We ran PBEsol ΔSCF on r2SCAN+rVV10 geometries on an I atom (bonded to 3 Mo of the surface; one of 4 alike) of reacted SiI4 (split into Si (on Mo) and 4 × I (on Mo)) on adsorbate-free Mo(110) (surface concentration Γ = 0.89 nm⁻²) (remark: its lab check passed, but had no case like this; other products may be lower) and found that its I 3d5/2 core-level binding energy relative to EF (calibrated against one experimental peak) is 620.12 eV.
When an I atom (bonded to Si of the surface; accepting an H bond from O) of reacted HI (split into I (on Si) and H (on Si)) on dimerized Si(100) (2×1) fully covered by OH/H pairs, one per dimer, with the OH groups in line along one side of the row (surface concentration Γ = 0.85 nm⁻²) is calculated with HSE06 ΔSCF on r2SCAN+rVV10 geometries (remark: its lab check passed, but had no case like this; the surface is metastable, as it has a lower form; other products may be lower), the EB(I 3d5/2) (adsorbate-free surface E_vac = 0, calibrated to one experimental line) is 624.27 eV.
We ran HSE06 ΔSCF on r2SCAN+rVV10 geometries on an I atom (bonded to Si, and to Zr of the surface) of intact adsorbed SiH2I2 on bare monoclinic ZrO2(-111) (coverage 0.75 per nm²) (remark: its lab check passed, but had no case like this; partly dissociated, with a bond stretched by over 18%; at best metastable, as a reacted form is lower) and found that its EB(I 3d5/2) (adsorbate-free surface E_vac = 0, calibrated to one experimental line) is 625.08 eV.
When an I atom (bonded to Si; one of 2 alike) of intact adsorbed SiI4 on HfO2(-111) (monoclinic, hydroxylated, 2.3 terminal OH nm⁻² + 2.3 bridging OH nm⁻²) (surface concentration Γ = 0.76 nm⁻²) is calculated with r2SCAN ΔSCF on r2SCAN+rVV10 geometries (remark: its lab check passed, but had no case like this; partly dissociated, with a bond stretched by over 18%; at best metastable, as a reacted form is lower), the EB(I 3d5/2) (adsorbate-free surface E_vac = 0, calibrated to one experimental line) is 624.90 eV.